First-principles data

monoclinic ordered Sb₂S₁.₅Te₁.₅ (#8), sheet, 1 layer; PBE+D3(BJ); m_h* (harmonic average over directions): 0.356 m0
rhombohedral Ga₃Ge₂ (#166), neutral germanium antisite on the gallium site (next to 9 Ga and 3 Ge), 35-atom cell; GGA-PBEsol; density of states within about 0.4 eV of the Fermi energy: 0.441 states/eV per atom
4H-SnSe2 (P63mc), In substituting for Sn, under -3% of biaxial strain in the (0001) plane, 1 in 8; LDA (remark: doubtful); net spin magnetisation per cell: 0.245 Bohr magnetons; maximum local spin moment: 0.018 Bohr magnetons
rhombohedral ordered In₀.₅Ga₀.₅Te(112̄0) surface (#166), 4.3 Å film; vdW-DF-cx; surface energy σ: 0.3 J/m^2
rhombohedral InSbSeTe₂ (#160), sheet, 2 layers; rVV10+SOC (remark: doubtful); vacuum work function: 5.2 eV
triclinic AlGe₂₁Si₂ (#1); GFN1-xTB (tight binding); computed HOMO-LUMO energy gap ΔE_HL: 0.000 eV
rock-salt TiN (Fm-3m), neutral Ti vacancy, 32-atom cell, N-rich; MACE-MPA-0 (machine-learned potential); energy of formation: 0.0 eV
tetragonal LaNiBP (#129); GGA-PBEsol; second-order elastic constant C33: 223.8 GPa; second-order elastic constant C44: 24.03 GPa